Calculated properties

| formula | case | theory | remark | result |
|---|---|---|---|---|
| interstitial H in a-InGaZnO4 at a reduced density of 5.53 g/cm³ | 168-atom cell, configuration 2, Fermi energy at the conduction band edge, ½H2 reference | HSE06 | a learned potential made the glass; the activation energy is too high, to judge by measurements | lowest formation energy plus long-range migration barrier (charge +1) 0.42 eV |
| interstitial hydrogen in amorphous indium gallium zinc oxide (In:Ga:Zn = 5:1:6) | sample-averaged, EF = CBM, ½H2 reference | HSE06 | a learned potential made the glass; the activation energy is too high, to judge by measurements | lowest formation energy plus long-range migration barrier (charge +1) -0.03 eV |
| interstitial hydrogen in amorphous indium gallium zinc oxide (In:Ga:Zn = 1:1:2) | 162-atom cell, configuration 4, Fermi energy at the conduction band edge, ½H2 reference | HSE06 (relaxed in HSE06) | a learned potential made the glass; the activation energy is too high, to judge by measurements | lowest formation energy plus long-range migration barrier (charge +1) 0.31 eV |
| interstitial H in amorphous Ga-Zn oxide (Ga:Zn = 1:5) | 150-atom sample no. 4, Fermi level at the conduction band minimum, against ½H2 | DD-PBE0 | a learned potential made the glass; the activation energy is too high, to judge by measurements; the highest saddle's energy is only estimated | lowest formation energy plus long-range migration barrier (charge +1) 0.75 eV |
| an O vacancy in amorphous Ga2O3 | 180-atom sample no. 3, Fermi level at the conduction band minimum, against ½O2 | DD-PBE0 | a learned potential made the glass; not checked against measurements | lowest formation energy plus long-range migration barrier (charge +2) 6.18 eV |
| O vacancy in amorphous In–Ga–O with a cation ratio In:Ga of 1:5 | 180-atom cell, configuration 1, Fermi energy at the conduction band edge, ½O2 reference | r2SCAN | a learned potential made the glass; not checked against measurements | lowest formation energy plus long-range migration barrier (charge +2) 4.21 eV |
| O-site vacancy in amorphous quaternary In–Ga–Zn–O, In:Ga:Zn = 1:4:1 | 174-atom cell, configuration 3, Fermi energy at the conduction band edge, ½O2 reference | HSE06 | a learned potential made the glass; not checked against measurements | lowest formation energy plus long-range migration barrier (charge +2) 4.41 eV |
| an O vacancy in amorphous Ga-Zn oxide (Ga:Zn = 5:1) | 174-atom sample no. 1, Fermi level at the conduction band minimum, against ½O2 | HSE06 (relaxed in HSE06) | a learned potential made the glass; not checked against measurements; corrected for the glass's own relaxation; a lower path may be missing | lowest formation energy plus long-range migration barrier (charge +2) 5.25 eV |
| interstitial hydrogen in amorphous indium gallium zinc oxide (In:Ga:Zn = 3:1:1) | 168-atom cell, configuration 5, Fermi energy at the conduction band edge, ½H2 reference | HSE06 | a learned potential made the glass; the activation energy is too high, to judge by measurements | lowest formation energy plus long-range migration barrier (charge +1) 0.16 eV |
| interstitial H in amorphous In-Zn oxide (In:Zn = 2:1) | 168-atom sample no. 3, Fermi level at the conduction band minimum, against ½H2 | DD-PBE0 | a learned potential made the glass; the activation energy is too high, to judge by measurements | lowest formation energy plus long-range migration barrier (charge +1) 0.11 eV |
| O vacancy in amorphous Ga–Zn–O with a cation ratio Ga:Zn of 1:1 | 162-atom cell, configuration 4, Fermi energy at the conduction band edge, ½O2 reference | HSE06 (relaxed in HSE06) | a learned potential made the glass; not checked against measurements; corrected for the glass's own relaxation | lowest formation energy plus long-range migration barrier (charge +2) 5.02 eV |
| O-site vacancy in amorphous quaternary In–Ga–Zn–O, In:Ga:Zn = 3:2:1 | sample-averaged, EF = CBM, ½O2 reference | HSE06 | a learned potential made the glass; not checked against measurements | lowest formation energy plus long-range migration barrier (charge +2) 3.31 eV |
| interstitial hydrogen in amorphous indium gallium zinc oxide (In:Ga:Zn = 2:3:1) | sample-averaged, EF = CBM, ½H2 reference | HSE06 (relaxed in HSE06) | a learned potential made the glass; the activation energy is too high, to judge by measurements | lowest formation energy plus long-range migration barrier (charge +1) 0.44 eV |
| interstitial H in amorphous In-Ga-O with an In/Ga atomic ratio of 1/2 | 180-atom cell, configuration 2, Fermi energy at the conduction band edge, ½H2 reference | DD-PBE0 | a learned potential made the glass; the activation energy is too high, to judge by measurements | lowest formation energy plus long-range migration barrier (charge +1) 0.99 eV |
| O vacancy in amorphous In–Ga–O with a cation ratio In:Ga of 3:1 | 180-atom cell, configuration 7, Fermi energy at the conduction band edge, ½O2 reference | DD-PBE0 | a learned potential made the glass; not checked against measurements | lowest formation energy plus long-range migration barrier (charge +2) 3.43 eV |
| O vacancy in amorphous In–Zn–O with a cation ratio In:Zn of 1:3 | 153-atom cell, configuration 7, Fermi energy at the conduction band edge, ½O2 reference | DD-PBE0 | a learned potential made the glass; not checked against measurements; corrected for the glass's own relaxation | lowest formation energy plus long-range migration barrier (charge +2) 3.04 eV |
| interstitial H in amorphous In-Ga-Zn oxide (In:Ga:Zn = 2:2:1) | 168-atom sample no. 7, Fermi level at the conduction band minimum, against ½H2 | HSE06 (relaxed in HSE06) | a learned potential made the glass; the activation energy is too high, to judge by measurements | lowest formation energy plus long-range migration barrier (charge +1) 0.36 eV |
| O-site vacancy in amorphous quaternary In–Ga–Zn–O, In:Ga:Zn = 4:2:3 | sample-averaged, EF = CBM, ½O2 reference | DD-PBE0 | a learned potential made the glass; not checked against measurements | lowest formation energy plus long-range migration barrier (charge +2) 4.08 eV |
| interstitial H in amorphous In-Zn-O with an In/Zn atomic ratio of 1/1 | 162-atom cell, configuration 7, Fermi energy at the conduction band edge, ½H2 reference | HSE06 | a learned potential made the glass; the activation energy is too high, to judge by measurements | lowest formation energy plus long-range migration barrier (charge +1) -0.24 eV |
| an O vacancy in amorphous In-Ga-Zn oxide (In:Ga:Zn = 1:3:2) | 168-atom sample no. 3, Fermi level at the conduction band minimum, against ½O2 | HSE06 | a learned potential made the glass; not checked against measurements | lowest formation energy plus long-range migration barrier (charge +2) 4.22 eV |
| interstitial H in amorphous In-Ga-Zn oxide (In:Ga:Zn = 1:2:1) | 171-atom sample no. 8, Fermi level at the conduction band minimum, against ½H2 | HSE06 | a learned potential made the glass; the activation energy is too high, to judge by measurements | lowest formation energy plus long-range migration barrier (charge +1) 0.61 eV |
| interstitial hydrogen in amorphous In2O3 | 180-atom cell, configuration 5, Fermi energy at the conduction band edge, ½H2 reference | HISS | a learned potential made the glass; the activation energy is too high, to judge by measurements | lowest formation energy plus long-range migration barrier (charge +1) 0.07 eV |
| interstitial hydrogen in amorphous indium gallium zinc oxide (In:Ga:Zn = 3:1:2) | 168-atom cell, configuration 7, Fermi energy at the conduction band edge, ½H2 reference | HISS | a learned potential made the glass; the activation energy is too high, to judge by measurements | lowest formation energy plus long-range migration barrier (charge +1) 0.45 eV |
| an O vacancy in amorphous In-Zn oxide (In:Zn = 1:2) | mean over samples, Fermi level at the conduction band minimum, against ½O2 | DD-PBE0 | a learned potential made the glass; not checked against measurements | lowest formation energy plus long-range migration barrier (charge +2) 3.46 eV |
| interstitial hydrogen in amorphous indium gallium zinc oxide (In:Ga:Zn = 5:1:3) | sample-averaged, EF = CBM, ½H2 reference | HISS | a learned potential made the glass; the activation energy is too high, to judge by measurements | lowest formation energy plus long-range migration barrier (charge +1) 0.42 eV |
| an O vacancy in amorphous In-Ga oxide (In:Ga = 2:1) | 180-atom sample no. 5, Fermi level at the conduction band minimum, against ½O2 | r2SCAN | a learned potential made the glass; not checked against measurements; corrected for the glass's own relaxation | lowest formation energy plus long-range migration barrier (charge +2) 2.12 eV |
| interstitial H in amorphous Ga-Zn-O with an Ga/Zn atomic ratio of 1/2 | sample-averaged, EF = CBM, ½H2 reference | HSE06 | a learned potential made the glass; the activation energy is too high, to judge by measurements | lowest formation energy plus long-range migration barrier (charge +1) 0.71 eV |
| O-site vacancy in amorphous quaternary In–Ga–Zn–O, In:Ga:Zn = 2:1:1 | 171-atom cell, configuration 7, Fermi energy at the conduction band edge, ½O2 reference | HSE06 | a learned potential made the glass; not checked against measurements; corrected for the glass's own relaxation | lowest formation energy plus long-range migration barrier (charge +2) 2.89 eV |
| interstitial hydrogen in amorphous indium gallium zinc oxide (In:Ga:Zn = 1:1:4) | 156-atom cell, configuration 4, Fermi energy at the conduction band edge, ½H2 reference | HSE06 | a learned potential made the glass; the activation energy is too high, to judge by measurements | lowest formation energy plus long-range migration barrier (charge +1) 0.31 eV |
| interstitial H in amorphous In-Zn-O with an In/Zn atomic ratio of 1/5 | 150-atom cell, configuration 5, Fermi energy at the conduction band edge, ½H2 reference | HSE06 (relaxed in HSE06) | a learned potential made the glass; the activation energy is too high, to judge by measurements | lowest formation energy plus long-range migration barrier (charge +1) 0.24 eV |
| interstitial H in amorphous In-Zn oxide (In:Zn = 5:1) | 174-atom sample no. 3, Fermi level at the conduction band minimum, against ½H2 | HSE06 (relaxed in HSE06) | a learned potential made the glass; the activation energy is too high, to judge by measurements; corrected for the glass's own relaxation | lowest formation energy plus long-range migration barrier (charge +1) -0.43 eV |
| interstitial hydrogen in amorphous indium gallium zinc oxide (In:Ga:Zn = 2:1:2) | 161-atom cell, configuration 2, Fermi energy at the conduction band edge, ½H2 reference | DD-PBE0 | a learned potential made the glass; the activation energy is too high, to judge by measurements | lowest formation energy plus long-range migration barrier (charge +1) 0.53 eV |